Simulation summary

Q: What does RPBE on r²SCAN geometries give for Al migration by the interstitial mechanism in MoSi2 [I4/mmm] (remark: not checked against measurements; may not be converged with the cell's size)?
A: The highest saddle-point energy along the Al diffusion path relative to bulk Al is 5.75 eV.